Computed values

intermetallic HfTi5Pt6 in Cmmm was studied in DFT (r2SCAN), where its average Bader charge of Hf equals 1.68 e, its average Bader charge of Ti equals 1.38 e and its average Bader charge of Pt equals -1.43 e.